{"formula": "t-selenium", "case": "+0.8% biaxial strain parallel to (11-20)", "xc": "r²SCAN+D3(BJ)", "lattice constant c [Å]": 5.062, "density [g/cm³]": 4.830, "mean distance to the nearest neighbour [Å]": 2.386, "shortest distance from Se to its first shell of neighbours [Å]": 2.385, "longest distance from Se to its first shell of neighbours [Å]": 2.387, "strain normal to the (11-20) plane [%]": -1.045, "experiment": "unstrained Se (hexagonal (metallic), P3121): density = 4.79 g/cm³; unstrained Se (trigonal A8, P3121): a = 4.364, c = 4.959 Å (298 K)"}
{"formula": "Ag8SF6", "sg": "R-3", "case": "+0.5% biaxial strain parallel to (10-10)", "xc": "DFT (r2SCAN)", "lattice constant c [Å]": 9.936, "density [g/cm³]": 7.006, "mean distance to the nearest neighbour [Å]": 2.209, "shortest distance from Ag to its first shell of neighbours [Å]": 2.176, "longest distance from Ag to its first shell of neighbours [Å]": 2.294, "strain normal to the (10-10) plane [%]": -0.827}
{"formula": "intermetallic Co3Ir", "sg": "P-6m2", "xc": "DFT (r2SCAN)", "remark": "doubtful: two programs disagree under PBEsol", "lattice constant c [Å]": 8.134}
{"formula": "intermetallic IrPt4", "sg": "I4/m", "case": "+2% axial strain in the [110] direction", "xc": "DFT (r2SCAN)", "lattice constant c [Å]": 3.883, "density [g/cm³]": 21.35, "mean distance to the nearest neighbour [Å]": 2.746, "shortest distance from Pt to its first shell of neighbours [Å]": 2.745, "longest distance from Pt to its first shell of neighbours [Å]": 2.851, "mean transverse strain [%]": -0.740}
{"formula": "La4Ti3O12 (lanthanum titanium oxide)", "sg": "R-3", "case": "-1.2% biaxial strain parallel to (11-20)", "xc": "DFT (r2SCAN)", "lattice constant c [Å]": 25.90, "density [g/cm³]": 6.421, "mean distance to the nearest neighbour [Å]": 2.013, "shortest distance from Ti to its first shell of neighbours [Å]": 1.853, "longest distance from Ti to its first shell of neighbours [Å]": 2.106, "strain normal to the (11-20) plane [%]": 0.861, "experiment": "unstrained La4Ti3O12 (12R, R-3): a = 5.551, c = 26.178 Å"}
{"formula": "arsenic trioxide", "sg": "P31c", "xc": "DFT (r2SCAN)", "lattice constant c [Å]": 5.622, "density [g/cm³]": 4.256, "mean distance to the nearest neighbour [Å]": 1.798, "shortest distance from O to its first shell of neighbours [Å]": 1.795, "longest distance from O to its first shell of neighbours [Å]": 1.850, "experiment": "As2O3 (arsenolite (cubic), Fd-3m): density = 3.865 g/cm³ (298 K)"}
{"formula": "Si2GeS6", "sg": "Fdd2", "xc": "DFT (r2SCAN)", "remark": "doubtful: two programs disagree under PBEsol", "lattice constant c [Å]": 7.782}
{"formula": "hexagonal tantalum diboride", "case": "-1.2% biaxial strain parallel to (10-10)", "xc": "DFT (r2SCAN)", "lattice constant c [Å]": 3.272, "density [g/cm³]": 12.52, "mean distance to the nearest neighbour [Å]": 1.982, "shortest distance from Ta to its first shell of neighbours [Å]": 2.411, "longest distance from Ta to its first shell of neighbours [Å]": 2.428, "strain normal to the (10-10) plane [%]": 0.696, "experiment": "unstrained TaB2 (P6/mmm): density = 12.5 g/cm³; unstrained TaB2 (hexagonal, P6/mmm): c = 3.265 Å"}